Calculated properties

trimethyl(pyrrolidino)silane adsorbed on bare monoclinic WO3(001), coverage 0.92 per nm², intact by r2SCAN+rVV10 (remark: the gap nearly closes, so it's sensitive to the cell and method; at best metastable, as a reacted form is lower in r2SCAN+rVV10) -> nonlocal dispersion term of the adsorption energy -0.54 eV
InGaZnO4 (space group P2/m, #10), missing indium atom (v(In)), with its cations ordered, on the In site with 6 O neighbours at a mean 2.19 Å, net spin 1 μB at charge -2 and 0 μB at charge -3 by r2SCAN + one-dimensional multiphonon theory with HSE06 coupling (remark: such values missed their lab check badly, and real capture can be far faster) -> direct multiphonon capture cross-section at 300 K (electron capture at charge -2) 6.1e-21 cm²
RuSb (space group Pnma, #62) by r2SCAN with spin–orbit coupling + Boltzmann transport (remark: the same calculation in r2SCAN missed its lab check; the mean free path is too short for Boltzmann transport to be reliable) -> electron mean free path at 295 K, as ρλ over the phonon-limited resistivity (along a) 1.51 nm, electron mean free path at 295 K, as ρλ over the phonon-limited resistivity (along b) 2.53 nm, electron mean free path at 295 K, as ρλ over the phonon-limited resistivity (along c) 1.96 nm, current-weighted electron mean free path at 295 K (along a) 1.86 nm, current-weighted electron mean free path at 295 K (along b) 2.98 nm, current-weighted electron mean free path at 295 K (along c) 2.24 nm
orthorhombic Hf0.5Zr0.5O2(100) slab supported on non-crystalline SiO2, O atom (bonded to 1 Si at 1.61 Å and 1 Zr at 2.06 Å with an angle of 122°; 2.5 Å from the defect's centre; 0.5 Å into the amorphous SiO2 from the interface) at an O vacancy (charge -2; 1.8 Å into the orthorhombic Hf0.5Zr0.5O2 from the interface) in a stack by DFT-HSE06 (remark: one small model of the interface; the alloy is an ordered stand-in) -> intrinsic-atomic-orbital (IAO) charge of O (ground state) -0.88 e
otherwise bare Si(001)-(2×1), reaction I* + H* → HI(g) (recombinative desorption) at the two atoms of one dimer (Ge-I and Ge-H), 2.36 nm² cell by transition-state theory on r2SCAN+rVV10 (remark: this method missed its lab check on barriers; the products lie above the transition state) -> log10 of the rate constant of crossing the barrier in s⁻¹ (400 °C) 0.6, log10 of the rate constant of crossing the barrier in s⁻¹ (600 °C) 3.6, log10 of the rate constant of crossing the barrier in s⁻¹ (800 °C) 5.5, log10 of the rate constant of crossing the barrier in s⁻¹ (1000 °C) 6.7
Sc-substituted polar orthorhombic ZrO2 with Sc on 6.25% of cation sites and 1.56% of the O sites vacant to compensate it, (111) film at -1% biaxial strain, one quasi-random Zr30Sc2O63 cell, uniform polarization reversal through the tetragonal structure by DFT-r2SCAN (remark: not checked against measurements) -> energy of the reversed state relative to the start, with the dopants left in place 2.8 meV per formula unit, spontaneous polarization (half the charge switched along c) 49.7 μC/cm²
bare W(110), tetrakis(tert-butoxo)hafnium adsorbed on a full inhibitor layer of pyridine (bound by pyridine → C5H4N* + ½ H2; 4.7 per nm²), 1.48 nm² cell, gas at 10 Pa by transition-state theory on r2SCAN+rVV10 (remark: not checked against measurements; with estimated vibrations) -> log10 of the equilibrium fractional coverage by the intact molecule, ignoring reactions (250 °C) -8.8
gas-phase reaction Al(NMe2)3 + H2S → Al(NMe2)2(SH) + HNMe2 by PBE0-D3(BJ) -> magnitude of the transition state's imaginary frequency 265 cm-1, S-H distance in the transition state (breaking bond) 1.446 Å, Al-N distance in the transition state (breaking bond) 1.847 Å, N-H distance in the transition state (forming bond) 1.717 Å, Al-S distance in the transition state (forming bond) 2.631 Å